First-principles data

| Crystal | Case | Theory | Remark | Isotropic part of the ¹¹⁵In hyperfine interaction [MHz] | b(¹¹⁵In) (A∥ = a + 2b) [MHz] |
|---|---|---|---|---|---|
| cubic In2O3 | substitutional Ir on the In site, charge +2, spin 1, on the In site with 6 O at a mean 2.18 Å, about Ci symmetry, nucleus: In with 6 O at 2.12 to 2.28 Å, 3.37 Å from the atom with the most spin, mean of 2 alike | DD-PBE0 on HSE06 geometries | the isotropic part lacks core polarization | -10.1 | 0.35 |